According to rev-vdW-DF2, cleavage of hydrogen from surface-bound N(CH3)2, with CH3NCH2 and H both staying adsorbed, on Mo5Si3(110) terminated by silicon has a carbon-hydrogen distance in the activated complex (bond being broken) of 1.42 Å, a rigid-slab imaginary frequency at the first-order saddle point, given as a positive number of 922 cm-1, a total net Bader charge of the adsorbed species in the TS geometry of -1.03 e and a zero-point vibrational energy correction to the forward reaction barrier of -0.16 eV.
At the rev-vdW-DF2 level, the reaction Ru(PhEt)(chd)* → Ru(cyclo[C(CH2CH2)CHCHCHCHCH])(chd)* + H* on Ru(10-15) precovered with 5.9 NH per nm² (1.69 nm² cell, PhEt: ethylbenzene, chd: 1,3-cyclohexadiene) (remark: the layer rearranges into a higher form than its reference, and a lower one may exist; the search may have missed a lower arrangement of the layer) shows a carbon-hydrogen distance in the activated complex (bond being broken) of 1.50 Å, a rigid-slab imaginary frequency at the first-order saddle point, given as a positive number of 932 cm-1, a total net Bader charge of the adsorbed species in the TS geometry of -0.97 e and a zero-point vibrational energy correction to the forward reaction barrier of -0.16 eV.
At the rev-vdW-DF2 level, the reaction Rh(cod)(Cp)* → Rh(cyclo[CCH2CH2CHCHCH2CH2CH])(Cp)* + H* on Rh(211) precovered with 11.2 H per nm² (1.78 nm² cell, cod: 1,5-cyclooctadiene) (remark: the barrier may be too high, as the path starts above the reactants' lowest state) shows a carbon-hydrogen distance in the activated complex (bond being broken) of 1.55 Å, a rigid-slab imaginary frequency at the first-order saddle point, given as a positive number of 769 cm-1, a total net Bader charge of the adsorbed species in the TS geometry of -0.10 e and a zero-point vibrational energy correction to the forward reaction barrier of -0.23 eV.
According to rev-vdW-DF2, the reaction Pt(CH2CHCH2)* + O* → Pt(CH2CCH2)* + OH* on Pt(111) has a carbon-hydrogen distance in the activated complex (bond being broken) of 1.33 Å, a H-O bond length in the transition state (forming bond) of 1.30 Å, a rigid-slab imaginary frequency at the first-order saddle point, given as a positive number of 1403 cm-1, a total net Bader charge of the adsorbed species in the TS geometry of -0.50 e and a zero-point vibrational energy correction to the forward reaction barrier of -0.19 eV.
According to rev-vdW-DF2, the reaction CH3CCHC(CH2)O* → CH2CCHC(CH2)O* + H* on Al-terminated NiAl(100) has a carbon-hydrogen distance in the activated complex (bond being broken) of 1.49 Å, a rigid-slab imaginary frequency at the first-order saddle point, given as a positive number of 1034 cm-1, a total net Bader charge of the adsorbed species in the TS geometry of -2.77 e and a zero-point vibrational energy correction to the forward reaction barrier of -0.15 eV.
At the rev-vdW-DF2 level, the elementary step CHCHCCHCCH* + O* → CHCHCCHCC* + OH* on Ir(100) shows a carbon-hydrogen distance in the activated complex (bond being broken) of 1.39 Å, a H-O bond length in the transition state (forming bond) of 1.26 Å, a rigid-slab imaginary frequency at the first-order saddle point, given as a positive number of 1518 cm-1, a total net Bader charge of the adsorbed species in the TS geometry of -1.36 e and a zero-point vibrational energy correction to the forward reaction barrier of -0.11 eV.
According to rev-vdW-DF2, the reaction Ti(N(CH3)2)2Cl2* → Ti(CH3NCH2)(N(CH3)2)Cl2* + H* on Si-terminated C54-TiSi2(111) precovered with 8.8 Cl per nm² (1.36 nm² cell) (remark: the barrier may be too high, as the path starts above the reactants' lowest state; the surface itself rearranges; counts from the reactant's rearranged layer; the top may be too high, as its layer is in a higher form than the reactant's; the search may have missed a lower arrangement of the layer; may include a further rebuilding of the surface) has a carbon-hydrogen distance in the activated complex (bond being broken) of 1.85 Å, a rigid-slab imaginary frequency at the first-order saddle point, given as a positive number of 538 cm-1, a total net Bader charge of the adsorbed species in the TS geometry of 0.09 e and a zero-point vibrational energy correction to the forward reaction barrier of -0.16 eV.
At the rev-vdW-DF2 level, CH3CH2CH2CH3* → CH3CH2CH2CH2* + H*, Al/Cu-terminated η2-CuAl(001), axes b < c < a shows a carbon-hydrogen distance in the activated complex (bond being broken) of 1.58 Å, a rigid-slab imaginary frequency at the first-order saddle point, given as a positive number of 1196 cm-1, a total net Bader charge of the adsorbed species in the TS geometry of -0.59 e and a zero-point vibrational energy correction to the forward reaction barrier of -0.16 eV.
At the rev-vdW-DF2 level, Co(acac)3* decomposition to Co(CH3C(O)CHC(CH2)O)(acac)2* and H* over Co(0001) (acac: acetylacetonate) (remark: close to its periodic image, so may depend on the cell's size; the barrier may be far too high, as the path may not begin at the reactant's lowest pose; it probably has a faster way to split) shows a carbon-hydrogen distance in the activated complex (bond being broken) of 1.46 Å, a rigid-slab imaginary frequency at the first-order saddle point, given as a positive number of 830 cm-1, a total net Bader charge of the adsorbed species in the TS geometry of -1.86 e and a zero-point vibrational energy correction to the forward reaction barrier of -0.11 eV.
At the rev-vdW-DF2 level, the reaction Sc(acac)3* → Sc(CH3C(O)CHC(CH2)O)(acac)2* + H* on Al/Sc-terminated Al3Sc(111) precovered with 2.5 CH3CH(CH2)CH3 per nm² (2.03 nm² cell, acac: acetylacetonate) shows a carbon-hydrogen distance in the activated complex (bond being broken) of 1.65 Å, a rigid-slab imaginary frequency at the first-order saddle point, given as a positive number of 1092 cm-1, a total net Bader charge of the adsorbed species in the TS geometry of -3.48 e and a zero-point vibrational energy correction to the forward reaction barrier of -0.18 eV.
At the rev-vdW-DF2 level, the reaction CCHCHCHC* → CCHCCHC* + H* on Si-terminated TiSi(210) (axes b < c < a) shows a carbon-hydrogen distance in the activated complex (bond being broken) of 1.56 Å, a rigid-slab imaginary frequency at the first-order saddle point, given as a positive number of 1025 cm-1, a total net Bader charge of the adsorbed species in the TS geometry of -3.15 e and a zero-point vibrational energy correction to the forward reaction barrier of -0.22 eV.
At the rev-vdW-DF2 level, the reaction MoCp2Cl2* + O* → Mo(cyclo[CCHCHCHCH])CpCl2* + OH* on Mo(110) precovered with 9.1 O per nm² (1.75 nm² cell) (remark: the barrier may be far too high, as the path may not begin at the reactant's lowest pose) shows a carbon-hydrogen distance in the activated complex (bond being broken) of 1.40 Å, a H-O bond length in the transition state (forming bond) of 1.24 Å, a rigid-slab imaginary frequency at the first-order saddle point, given as a positive number of 1118 cm-1, a total net Bader charge of the adsorbed species in the TS geometry of -1.61 e and a zero-point vibrational energy correction to the forward reaction barrier of -0.26 eV.
According to rev-vdW-DF2, the reaction Mo((CH3)3CN)2(N(CH3)2)2* → Mo(CH3C(CH2)(CH3)N)((CH3)3CN)(N(CH3)2)2* + H* on Si-terminated tetragonal MoSi2(112) precovered with 15.7 Si per nm² (1.65 nm² cell) (remark: the surface itself rearranges; the layer rearranges into a lower form than its reference; the search may have missed a lower arrangement of the layer; the layer is metastable) has a carbon-hydrogen distance in the activated complex (bond being broken) of 1.69 Å, a rigid-slab imaginary frequency at the first-order saddle point, given as a positive number of 1022 cm-1, a total net Bader charge of the adsorbed species in the TS geometry of -1.27 e and a zero-point vibrational energy correction to the forward reaction barrier of -0.22 eV.
According to rev-vdW-DF2, the reaction CH3C(CH)C(CH)CH3* → CH3C(C)C(CH)CH3* + H* on Al/Ru-terminated RuAl(110) has a carbon-hydrogen distance in the activated complex (bond being broken) of 1.52 Å, a rigid-slab imaginary frequency at the first-order saddle point, given as a positive number of 745 cm-1, a total net Bader charge of the adsorbed species in the TS geometry of -1.35 e and a zero-point vibrational energy correction to the forward reaction barrier of -0.10 eV.
According to rev-vdW-DF2, the formation of Co(CH2CHCH)(CO)3* and H* from Co(CH2CHCH2)(CO)3* on the Co/Si-terminated CoSi(100) slab with CH2CHCH2 preadsorbed at a surface density of 2.6 nm⁻² (1.56 nm² cell) has a carbon-hydrogen distance in the activated complex (bond being broken) of 1.47 Å, a rigid-slab imaginary frequency at the first-order saddle point, given as a positive number of 528 cm-1, a total net Bader charge of the adsorbed species in the TS geometry of -0.75 e and a zero-point vibrational energy correction to the forward reaction barrier of -0.13 eV.
According to rev-vdW-DF2, cyclo[C(CH2)CCCHCH]* → cyclo[C(CH)CCCHCH]* + H* on the Al-terminated D0_23-ZrAl3(110) surface has a carbon-hydrogen distance in the activated complex (bond being broken) of 1.52 Å, a rigid-slab imaginary frequency at the first-order saddle point, given as a positive number of 1028 cm-1, a total net Bader charge of the adsorbed species in the TS geometry of -3.82 e and a zero-point vibrational energy correction to the forward reaction barrier of -0.18 eV.